First-principles data

YRhGa (Pnma), (101) surface, ending in YRh over Y
functional: r2SCAN
Rh surface-atom displacement along the outward normal, referenced to the slab center: -0.91 Å
Y surface-atom displacement along the outward normal, referenced to the slab center: -0.28 Å

Cu2B2SeS3 (C2, monoclinic), nitrogen on the selenium site, in the growth that favours it most
functional: r2SCAN with HSE06 band edges
formation energy at the VBM for charge state 0: 3.30 eV
formation energy at the VBM for charge state -1: 3.39 eV

γ-Sr2GeSe4, fluorine on the selenium site, site 4b at 0.25 0.08 0.81
functional: r2SCAN+rVV10 with HSE06 band edges
remark: further charges may be stable
300 K emission peak width (FWHM) for capture of a VBM hole by the -1 charge state: 0.48 eV

Ca3Al2As4 (C2/c, monoclinic), calcium vacancy defect, site 8f at 0.12 0.37 0.98, in the growth that favours it most
functional: r2SCAN with HSE06 band edges
formation energy at the VBM for charge state 0: 1.91 eV
formation energy at the VBM for charge state -1: 1.92 eV
formation energy at the VBM for charge state -2: 1.98 eV

YCoGa(100) slab (Pnma, orthorhombic), Y-terminated, with Co beneath
functional: r2SCAN
E_surf: 1.6 J m⁻²

θ-Al2O3, carbon on the oxygen site, site 4i at 0.5 0 0.76, in the growth that favours it most
functional: r2SCAN with HSE06 band edges
remark: further charges may be stable
formation energy at the VBM for charge state -2: 13.72 eV

Mg2NF (I41/amd), S on N's site
functional: r2SCAN with HSE06 band edges
transition level ε(+1/0) measured from the VBM: 3.56 eV
transition level ε(+1/0) measured down from the CBM: 0.04 eV

SnB2O3F2 (P31m, trigonal), sulfur on the fluorine site
functional: r2SCAN+rVV10 with HSE06 band edges
remark: further charges may be stable
emission bandwidth at 300 K for electron capture by a center of charge 0: 0.63 eV